formula	case	method	remark	result
Ta(CH3)3Cl2(a) → Ta(CH3)2Cl2(a) + CH3(a) on Si-terminated TaSi2(10-12) with 6.5 adsorbed CH3 per nm²	1.53 nm² cell	r2SCAN+rVV10//rev-vdW-DF2	the same calculation in rev-vdW-DF2 missed its lab check on clean surfaces' barriers; the surface itself rearranges; the layer rearranges into a higher form than its reference, and a lower one may exist	E_a from the adsorbed reactant 1.33 eV; E_TS relative to the gas-phase reactant 0.76 eV
reaction IrCl(CO)3* → IrCl(CO)2* + CO* on Si-terminated IrSi(011) (axes b < a < c) precovered with 7.6 Si per nm²	1.57 nm² cell	r2SCAN+rVV10//rev-vdW-DF2	the same calculation in rev-vdW-DF2 missed its lab check on clean surfaces' barriers; an adsorbed state may be short-lived; it may split as it lands; only an estimate, as no saddle converged	E_a from the adsorbed reactant 0.76 eV
reaction Ti(cyclo[CCHCHCHCH])(Cp)* → Ti(Cp)* + cyclo[CCHCHCHCH]* on Si/Ti-terminated Ti5Si3(0001)	-	rev-vdW-DF2	this method missed its lab check; the program warned about an electronic state; an adsorbate's ring lies on the surface, and has nearly left its metal; the path may rise further; only an estimate, as no saddle converged	E_a from the adsorbed reactant 0.70 eV
H2* → 2 H* on Ni/Si-terminated NiSi(111) with 6.9 Cl atoms per nm² preadsorbed	1.16 nm² cell	r2SCAN+rVV10//rev-vdW-DF2	the same calculation in rev-vdW-DF2 missed its lab check on clean surfaces' barriers; DFT didn't follow the whole path	E_a from the adsorbed reactant 0.49 eV; E_TS relative to the gas-phase reactant 0.42 eV